Simulation summary

monoclinic C6H3N3O9 [P2_1] by r2SCAN+rVV10 => computed least direct gap 2.52 eV
Ti4Nb3Rh [Pmmm] by r²SCAN => electrons per atom (filled shells, Ti 3d) 2.8, band centre from the Fermi level (filled shells, Ti 3d) -1.47 eV, electrons per atom (filled shells, Nb 4d) 4.5, band centre from the Fermi level (filled shells, Nb 4d) -1.61 eV, electrons per atom (filled shells, Rh 4d) 8.3, band centre from the Fermi level (filled shells, Rh 4d) -3.19 eV
monoclinic LiYGe2O6 [C2/c] by r2SCAN + spin-orbit coupling => valence spin splitting 0.00 meV, valence spin splitting coefficient α 0.00 eV Å, conduction spin splitting 0.00 meV, conduction spin splitting coefficient α 0.00 eV Å
trigonal Rb3LiCu2F9 [P-3m1] by r²SCAN => hole mass (in the ab plane) 12 m_e, hole mass (along c) 34 m_e
monoclinic NaAg2GaF6 [P2_1/c] by r²SCAN => energy above hull 0.0 meV/atom, cohesive energy 3.77 eV/atom, density 5.43 g/cm³
Ca3Ag2Au4 [C2/m] by r²SCAN => states at the Fermi level 0.31 per eV per atom
orthorhombic BaTeS2 [Imm2] by r2SCAN+rVV10 => volume 30.4 Å³ per atom
Na2Pa2ZrSe6 [C2/m] by r2SCAN+rVV10 => mean Bader basin volume (Na) 9.4 Å³, mean Bader basin volume (Pa) 21.4 Å³, mean Bader basin volume (Zr) 15.4 Å³, mean Bader basin volume (Se) 35.5 Å³
hexagonal Mg14ZnSb [P-6m2] by r²SCAN => mean Bader charge (Zn) -2.61 e, mean Bader charge (Sb) -2.75 e
tetragonal KTl2NpF8 [I-4m2] by r2SCAN+U => formation energy -2.96 eV per atom
orthorhombic BaAs2Te4 [Fdd2] by r2SCAN+rVV10 => hole mass (along c) 0.59 m_e, hole mass (along a) 0.88 m_e, hole mass (along b) 1.5 m_e
rhombohedral CeSc3Ru3 [R3m] by r²SCAN => interband ε2 (0.5 eV) 25, interband ε2 (0.75 eV) 31, interband ε2 (1 eV) 32, interband ε2 (1.25 eV) 29, interband ε2 (1.5 eV) 25, interband ε2 (2 eV) 27